Simulation summary

crystal & space group & system & method & E$_{vac}$ − E$_{CBM}$ [eV] \\
\hline
Mo$_{6}$NaCl$_{13}$ & P$\bar{1}$ & (0 0 1) face, outermost layer Cl, subsurface Cl and Cl, from the bulk band edges & r2SCAN+U+rVV10 & 3.43 \\